First-principles data

SnRuLu [P4/nmm] was studied in PET-OMat-S (machine-learned potential), where its elastic constant C44 equals 10.62 GPa and its Poisson's ratio (Voigt–Reuss–Hill average) equals 0.341.
Cd3Zn2S4Se [R3m] was studied in Stillinger-Weber (force field), where its elastic constant C44 equals 31.51 GPa, its Poisson's ratio (Voigt–Reuss–Hill average) equals 0.288, its longitudinal sound velocity v_l (polycrystalline) equals 5.028 km/s, its shear sound speed (polycrystalline) equals 2.744 km/s and its θ_D^el equals 319.9 K.
Within r²SCAN, Pb2Tl2KCs [P4mm] is found to have an elastic constant C44 of 4.32 GPa, a Poisson's ratio (Voigt–Reuss–Hill average) of 0.293, a longitudinal sound velocity v_l (polycrystalline) of 1.802 km/s, a shear sound speed (polycrystalline) of 0.976 km/s and a θ_D^el of 94.75 K.
In6PAs2Sb3 [P3m1] was studied in PET-MAD-S 1.6 (machine-learned potential), where its elastic constant C44 equals 20.21 GPa, its Poisson's ratio (Voigt–Reuss–Hill average) equals 0.302, its Vickers hardness predicted by an empirical model equals 3.396 GPa, its longitudinal sound velocity v_l (polycrystalline) equals 3.798 km/s, its shear sound speed (polycrystalline) equals 2.023 km/s and its θ_D^el equals 214.0 K.
Within PET-OMat-S (machine-learned potential), Fe2Pt5Mn [I4/mmm] (remark: not the ground state) is found to have an elastic constant C44 of 105.6 GPa, a Poisson's ratio (Voigt–Reuss–Hill average) of 0.328, a longitudinal sound velocity v_l (polycrystalline) of 4.381 km/s, a shear sound speed (polycrystalline) of 2.217 km/s and a θ_D^el of 302.5 K.
ZnCdMg2Te4 [R3m] was studied in PET-OMAD-S (machine-learned potential), where its elastic constant C44 equals 31.67 GPa, its Poisson's ratio (Voigt–Reuss–Hill average) equals 0.322, its longitudinal sound velocity v_l (polycrystalline) equals 3.659 km/s, its shear sound speed (polycrystalline) equals 1.874 km/s and its θ_D^el equals 212.9 K.
Within SevenNet-l3i5 (machine-learned potential), MgAs2O6 [P-31m] is found to have an elastic constant C44 of 48.60 GPa, a Poisson's ratio (Voigt–Reuss–Hill average) of 0.273, a longitudinal sound velocity v_l (polycrystalline) of 6.905 km/s, a shear sound speed (polycrystalline) of 3.859 km/s and a θ_D^el of 584.6 K.
AuSrBaP [F-43m] was studied in r²SCAN, where its elastic constant C44 equals 17.27 GPa, its Poisson's ratio (Voigt–Reuss–Hill average) equals 0.273, its longitudinal sound velocity v_l (polycrystalline) equals 3.422 km/s, its shear sound speed (polycrystalline) equals 1.913 km/s and its θ_D^el equals 207.2 K.
Within SevenNet-0 (machine-learned potential), Co5TaTi4 [P4/mmm] is found to have an elastic constant C44 of 17.82 GPa and a Poisson's ratio (Voigt–Reuss–Hill average) of 0.454.
Within GGA-PBEsol, HgNa2Te [Fm-3m] is found to have an elastic constant C44 of 13.85 GPa, a Poisson's ratio (Voigt–Reuss–Hill average) of 0.236, a longitudinal sound velocity v_l (polycrystalline) of 2.766 km/s, a shear sound speed (polycrystalline) of 1.625 km/s and a θ_D^el of 180.0 K.
In2ZnMgSr [I-4m2] was studied in MACE-MPA-0 (machine-learned potential), where its elastic constant C44 equals 16.86 GPa, its Poisson's ratio (Voigt–Reuss–Hill average) equals 0.331, its longitudinal sound velocity v_l (polycrystalline) equals 3.238 km/s, its shear sound speed (polycrystalline) equals 1.628 km/s and its θ_D^el equals 181.7 K.
Within GGA-PBEsol, SnMgP2 [I-42d] is found to have an elastic constant C44 of 36.84 GPa, an ω_max(Γ) of the simulation cell of 359.7 cm-1, a Poisson's ratio (Voigt–Reuss–Hill average) of 0.313, a longitudinal sound velocity v_l (polycrystalline) of 5.271 km/s, a shear sound speed (polycrystalline) of 2.749 km/s and a θ_D^el of 313.9 K.